First-principles data

amorphous In-Ga-Zn-O (In:Ga:Zn = 2:3:1), O atom (bonded to 1 In and 2 Ga; 3.79 Å from the defect) at interstitial H (charge +1; as a hydroxyl; nearest metals Ga at 2.3 Å, Ga at 2.5 Å, Ga at 2.5 Å, Ga at 2.9 Å and Zn at 3.0 Å) by LAK on r2SCAN geometries (remark: such values missed their lab check; a learned potential made the glass; includes a lasting rearrangement of the glass) => ¹⁷O quadrupolar coupling constant C_Q 4.54 MHz
elemental silicon (Fd-3m), substitutional As on the Si site at the core of a vacancy-type Frank partial, Burgers vector 1/3⟨111⟩, line along ⟨110⟩, fault plane (111), core structure: 5/7 ring, with every atom fourfold, one defect per 15.4 Å of line by HSE06 on r2SCAN geometries (remark: the same calculation in r2SCAN missed its lab check) => binding energy to the dislocation in charge state +1 (positive = attractive) 0.36 eV
aqueous-phase Ge–O bond scission in the cluster model Ge(GeH3)2(OH)–OGeH3 of native GeOx, etchant HF, 1 M etchant, 3 more waters treated explicitly, associative channel by LC-ωPBE-D3(BJ)/SMD//B3LYP-D4 (remark: this method missed its lab check) => Gibbs energy change ΔG for forming the prereaction complex from the separated reactants at 25 °C 12.0 kJ mol⁻¹, ΔG‡(TS1) vs. separated reactants (Ge–F formation + H transfer, 25 °C) 51.9 kJ mol⁻¹, Gibbs free energy of the intermediate (adduct) relative to the separated reactants at 25 °C 20.7 kJ mol⁻¹, relative free energy of TS2 at 25 °C (Ge-O cleavage, separated reactants taken as zero) 19.9 kJ mol⁻¹, ΔG(separated reactants → product complex) at 25 °C 8.2 kJ mol⁻¹
Si–Ge bond-breaking reaction in the etching of SiGe by aqueous OH⁻ with N(CH3)4⁺, modeled by the Si(GeH3)2(OH)-GeH3 cluster, explicit solvation by 3 extra waters, 1 molar etchant in preassociated form, associative channel by PBE0-D3(BJ)/SMD//B3LYP-D4 (remark: this method missed its lab check; in ωB97M-V/SMD it lies below a neighboring minimum, so is no barrier from that side; the vibrations don't confirm a saddle) => relative free energy of TS2 at 25 °C (Si-Ge cleavage, separated reactants taken as zero) 5.6 kJ mol⁻¹
amorphous gallium zinc oxide with an atomic Ga:Zn ratio of 5:1, O atom (of a hydroxyl; neighbours Ga at 2.03 Å (which has 4 O), Ga at 2.10 Å (5 O), Zn at 2.36 Å (5 O); H at 0.981 Å; 0.98 Å from the defect) at interstitial H (charge +1; as a hydroxyl; nearest metals Ga at 2.4 Å, Ga at 2.4 Å, Ga at 2.5 Å, Ga at 2.9 Å and Zn at 3.1 Å), 1 eV line broadening, absolute energy scale set by the measured peak of ZnO by r2SCAN with a full core hole (remark: such values missed their lab check; a learned potential made the glass) => onset energy of the oxygen K-edge NEXAFS spectrum at the 0.25 Mb level 533.56 eV, O K-edge absorption centroid position in the 528–548 eV window 539.28 eV, O K-edge XAS peak position (1st of 3 peaks) 535.1 eV, O K-edge absorption peak energy (2nd of 3 peaks) 536.9 eV, O K-edge XANES peak position (peak 3 of 3) 538.7 eV
amorphous In-Ga-Zn oxide (In:Ga:Zn = 10:1:1), O atom (bonded to 3 In and 1 Ga; to 2 In and 1 Ga without the defect; 3.03 Å from the defect) at an O vacancy (charge +2; the missing O was bonded to 2 In and 1 Ga; nearest metals Ga at 1.3 Å, In at 2.4 Å, In at 2.5 Å, Zn at 2.9 Å and In at 3.3 Å) by DFT (r2SCAN) (remark: not checked against measurements; a learned potential made the glass; includes a lasting rearrangement of the glass; without the cell's charged background, about 0.2 eV higher per unit of positive charge; with the core hole its sign may differ) => initial-state contribution to the O 1s binding energy shift from the average over O atoms in the defect-free film -0.28 eV, initial-state O 1s core-level shift (CLS) from the same atom's binding energy in the pristine structure -0.06 eV
structurally rearranged OH-functionalized amorphous Ta2O5 that has adsorbed 3.1 HCl molecules per square nanometer, A = 1.27 nm² per surface cell by HSE06//r2SCAN+rVV10 (remark: one patch of a glass that a learned potential made; the starting surface has a lower form) => HOMO level of the slab's upper half relative to vacuum -8.26 eV, LUMO level of the upper half of the slab relative to vacuum -3.93 eV
Ag atom inserted into amorphous Si4O5N2, in the -1 charge state, mean over the most stable site of each cell by DFT (r2SCAN) (remark: this method missed its lab check; a learned potential made the glass) => separation of the silver atom from its closest neighbor 2.11 Å
non-crystalline Al2O3 carrying 7.2 OH per nm² of surface, surface O atom (bonded to H and 2 Al; donating an H bond to O; 2.5 Å below the adsorbate-free surface's top heavy atom) beside intact adsorbed Hf(OEt)4, surface coverage 0.45 nm⁻² by r2SCAN ΔSCF on r2SCAN+rVV10 geometries (remark: its lab check passed, but had no case like this; one small patch, and a learned potential made the glass; the surface is metastable, as it has a lower form; a bond of the surface opens) => EB(O 1s) (adsorbate-free surface E_vac = 0, calibrated to one experimental line) 537.92 eV, O 1s BE shift from the substrate signal 1.89 eV, initial-state part of BE(O 1s) − BE(substrate O 1s) 1.37 eV, O 1s final-state shift vs. the substrate line 0.52 eV
inward diffusion of O at the Al-terminated NiAl(100) surface, 1.5 O atoms/nm², from its most stable site on the surface to that up to 2.15 Å deep by rev-vdW-DF2 + harmonic transition-state theory (remark: not checked against measurements; run without spin, though it may be magnetic) => log₁₀(k/s⁻¹) at 200 °C -20.5, log₁₀(k/s⁻¹) at 300 °C -14.7, log₁₀(k/s⁻¹) at 400 °C -10.6
dissociation of adsorbed SiH3Cl into adsorbed SiH3 and adsorbed Cl on the Si-terminated (110) surface of Mo3Si precovered with 8.9 Cl per nm², lateral cell area: 1.35 nm² by rev-vdW-DF2 (remark: the saddle has no imaginary mode on a rigid slab; the layer rearranges into a higher form than its reference, and a lower one may exist; DFT didn't follow the whole path) => length of the breaking Si-Cl bond in the transition state 2.91 Å, net charge on the adsorbate at the saddle point (Bader partitioning) -0.49 e, zero-point energy contribution to the forward activation barrier 0.02 eV
amorphous In-Ga-Zn-O (In:Ga:Zn = 4:1:1), O vacancy holding one H (charge 0; with one electron trapped on metals) by LAK on r2SCAN geometries (remark: not checked against measurements; a learned potential made the glass; such forms are almost never the stable ones; most sites may ionize in a larger cell; some sites aren't minima in HSE06; some sites ionize in HSE06; some sites have a separate and much higher structure than the next lower charge's) => site-averaged root-mean-square width of the overall ESR hyperfine envelope from In, Ga and H nuclei (10 sites) 218.5 mT, total In, Ga and H hyperfine broadening of the ESR signal (1σ), lowest of 10 sites 81.6 mT, largest overall EPR linewidth (standard deviation) from In, Ga and H hyperfine interactions across 10 sites 502.7 mT, 1σ spread among 10 sites in the standard deviation of the whole electron spin resonance pattern due to indium, gallium and hydrogen hyperfine splittings 138.1 mT
NbAl3 (I4/mmm), Sn on Al's site, the lowest of the inequivalent sites by DFT (r2SCAN) => q_Bader(Sn) -1.18 e, atomic magnetic moment of tin 0 μB, V_rel 6.3 Å³, minimum Sn-Al distance 2.79 Å, minimum Sn-Nb distance 2.89 Å
Ta_W in free-standing monolayer 2H-WS2 under 2% biaxial compressive strain by r2SCAN+rVV10 (remark: depends on the cell's size; such values missed their lab check) => charge-state transition level (0/−1) referenced to the VBM 0.51 eV, charge-state transition level (0/−1) under the CBM 1.59 eV, (0/-1) charge transition level relative to the vacuum level -5.35 eV
SiO2 on biaxially strained Si0.5Ge0.5(001) (in-plane lattice constant of Si), Si dangling bond (backed by two Si and one Ge, a model of the Pb1 centre) near the interface, 1.0 Å into the Si0.5Ge0.5 from interface 1, total charge 0, reaction: Si• + NH3 → Si-NH2 + H by DFT (r2SCAN) (remark: one path at one site in one model; the bonds that change differ from those named; the released atom ends up bonded, not free; not checked against measurements) => formation energy of the initial state from the neutral dangling bond and gas-phase NH3 0.00 eV, ETS relative to neutral DB + NH3(g) 1.67 eV
O interstitial in amorphous In-Ga-Zn-O (In:Ga:Zn = 3:1:1), site hosting a peroxo group at defect charge 0, one O neighboring Zn at 1.99 Å and In at 2.18 Å, its partner three In at 2.15, 2.24 and 2.64 Å, Fermi level at the bottom of the conduction band, with respect to 1/2 O2 by DD-PBE0 (remark: a learned potential made the glass; not checked against measurements, and a related check on crystals missed; one site in one model; includes a lasting rearrangement of the glass) => formation energy in charge state -2 -1.05 eV
substitution step from [TaO(H3SiO4)(OH)3(H2O)]⁻ to [Ta(H3SiO4)2(OH)4]⁻ in water (H4SiO4 consumed, H2O released), ligand, in any protonation state: silicate by PBE0-D3(BJ)/SMD//B3LYP-D4 with no outer waters (remark: not checked against measurements, and ωB97M-V/SMD's mean absolute error on binding constants is 9.3 log units) => log Keq at 25 °C 5.5
WSi2 (I4/mmm), Ca migration by the vacancy mechanism, on Si's site, paired with a vacancy of Si by RPBE on r2SCAN geometries (remark: the same calculation in r2SCAN missed its lab check; may not be converged with the cell's size) => Ea for diffusion at constant cv 0.52 eV
amorphous Ga-Zn oxide (Ga:Zn = 1:2), O atom (bonded to 4 Zn; 3.38 Å from the defect) at interstitial H (charge -1; as a hydroxyl; nearest metals Zn at 2.4 Å, Zn at 2.6 Å, Zn at 2.6 Å, Zn at 2.6 Å and Zn at 2.7 Å) by DFT (r2SCAN) (remark: not checked against measurements; a learned potential made the glass; metals trap two of the electrons, and in HSE06 such forms are almost never as stable as charge +1; includes a lasting rearrangement of the glass; without the cell's charged background, about 0.2 eV higher per unit of positive charge; with the core hole its sign may differ) => initial-state contribution to the O 1s binding energy shift from the average over O atoms in the defect-free film 0.33 eV, initial-state O 1s core-level shift (CLS) from the same atom's binding energy in the pristine structure -0.18 eV
4H-SiC (P63mc), vacancy of Si next to interstitial O, on the quasi-cubic site of Si, net spin 1 μB at charge -1 and 0 μB at charge -2, in a metastable form at charge -1 by HISS (remark: the same atoms are lower as another defect; this method missed its lab check) => charge-state transition level (−1/−2) referenced to the VBM 3.00 eV, charge-state transition level (−1/−2) under the CBM 0.68 eV
Ge(110), with one H on each top Ge atom, etch step (*Ge)(*GeH)GeF2 → the surface without it + GeF2(g) (GeF2 leaving; once the site has reacted with 1 HF), 1.36 nm² cell by r2SCAN+rVV10 (remark: this method missed its lab check on desorption) => rxn energy (to sep. products) 1.32 eV, desorption energy of the gas-phase product 0.38 eV
amorphous InGaZnO4 of low density (5.53 g/cm³), Ga atom (bonded to 4 O; to 5 O without the defect; 2.42 Å from the defect) at an O vacancy (charge 0; the missing O was bonded to 2 In and 2 Ga; nearest metals Ga at 1.8 Å, In at 1.9 Å, Ga at 2.4 Å, In at 2.6 Å and Ga at 3.4 Å) by HSE06 on r2SCAN geometries (remark: such values missed their lab check; a learned potential made the glass) => gallium-71 quadrupolar coupling C_Q -21.2 MHz
FE Hf0.5Zr0.5O2(001) (Pca2_1) between (001)-oriented nickel plates with no voltage across them, 10-cation-plane slab with ordered cations, fcc Ni epitaxially strained to the slab, atomically abrupt contacts, no domain walls, zero of polarization at cubic fluorite by r2SCAN+rVV10 (remark: not checked against measurements) => out-of-plane polarization at the film center normalized to the bulk value 106 %
amorphous indium zinc oxide with an atomic In:Zn ratio of 1:2, O atom (bonded to 2 In and 2 Zn; 3.00 Å from the defect) at an O vacancy holding one H (charge +1; as H on metal; the missing O was bonded to 5 Zn; nearest metals Zn at 1.9 Å, Zn at 2.0 Å, Zn at 2.1 Å, Zn at 2.4 Å and Zn at 2.5 Å) by DFT (r2SCAN) (remark: not checked against measurements; a learned potential made the glass; without the cell's charged background, about 0.2 eV higher per unit of positive charge; with the core hole its sign may differ) => initial-state contribution to the O 1s binding energy shift from the average over O atoms in the defect-free film -0.06 eV, initial-state O 1s core-level shift (CLS) from the same atom's binding energy in the pristine structure -0.17 eV
O vacancy with 2 N replacing 2 neighboring O near the a-SiO2/a-InGaZnO4 interface (model 2), a-InGaZnO4 side of interface 1, d = 2.3 Å by hybrid DFT (HSE06) (remark: one site in one model; the defect moves or rebonds away from this site; an unsure charge correction; a lower structure may be missing; involves a charge at which two N have bonded as N2 or its anion; its depth differs with its charge; not checked against measurements) => ΔE of passivation exchanging atoms with molecular N2 and O2 (negative means exothermic), EF = midgap of amorphous InGaZnO4 2.97 eV
[Pb(H3SiO4)2(H2O)2] (solvent: water), distorted seesaw, singlet, ligand bound by 2 O, protonated at O ×6; ligand, in any protonation state: silicate by B3LYP-D4/C-PCM with no outer waters => harmonic wavenumber of the highest-frequency mode 3821 cm^-1
α-quartz SiO2(10-10) at 7.6 vicinal silanol groups/nm², etch step (*O)2SiF2 + Cl2(g) → (*O)SiClF2 + *OCl (Cl2 breaking the Si-O back bond; once the site has reacted with 1 HF), 1.31 nm² slab model by HSE06-D3(BJ)//r2SCAN+rVV10 => calculated band gap of the thin slab before the reaction step, including surface states 7.31 eV, E_HOMO (slab, before reaction, vs. vacuum) -9.23 eV, pre-reaction lowest unoccupied energy level of the slab with respect to vacuum -1.92 eV, calculated gap between the highest occupied and lowest unoccupied levels of the thin slab at the TS, including surface states 4.61 eV, calculated thin-slab band gap including surface states with the products adsorbed 5.66 eV
monoclinic ZrO2 (P21/c), Au on Zr's site, net spin 0 μB at charge -1 and 1 μB at charge -2 by HISS => ΔQ in the one-dimensional configuration coordinate diagram (-1/-2) 2.46 amu^½ Å, largest single-atom relaxation between charge states -1 and -2 0.17 Å
NH3-assisted Si-N hydrolysis step in aqueous etching of SiCN (modeled by the Si(CH3)(NH2)2-NHSiH3 cluster), 1 M etchant, 3 more waters treated explicitly, associative channel by PBE0-D3(BJ)/SMD//B3LYP-D4 (remark: this method missed its lab check; in ωB97M-V/SMD it lies below a neighboring minimum, so is no barrier from that side) => ΔG‡(TS1) vs. separated reactants (Si–O formation + H transfer, 25 °C) 68.6 kJ mol⁻¹, relative Gibbs energy of TS2 (hydrogen transfer, 25 °C, separated reactants as zero) 67.6 kJ mol⁻¹, ΔG(separated reactants → H-transfer TS3) at 25 °C 39.2 kJ mol⁻¹, relative Gibbs energy of TS4 (hydrogen transfer, 25 °C, separated reactants taken as zero) 33.9 kJ mol⁻¹, ΔG of TS5 (Si–N cleavage) vs. separated reactants at 25 °C 24.7 kJ mol⁻¹
cleavage of AlH3I* into AlH2I* and H* on the Al/Cu-terminated (101) surface of θ-phase CuAl2 by optB88-vdW//rev-vdW-DF2 (remark: this method puts whole depositions too far uphill) => reaction energy with each species adsorbed separately -0.29 eV
amorphous SiO2 layer between (0001)-oriented ruthenium electrodes with an additional 1.1 oxygen atoms per square nanometre, added Si atom (bonded to 9 Ru at 2.48 to 2.82 Å; in the electrode's outer plane) at Si on Ru's site (in the electrode's outer plane) in a stack by DFT (r2SCAN) (remark: one small model of the interface) => ground-state Bader charge of Si 0.28 e
product complex of the gas-phase ligand exchange Ti(CH3)Cl3 + Al(N(CH3)2)3 → Ti(N(CH3)2)(CH3)Cl2 + Al(N(CH3)2)2Cl, singlet state by ωB97X-D3(BJ) => Al–Cl separation for the bond created by the reaction 2.14 Å, Al-Cl MBO (bond formed on reaction) 1.12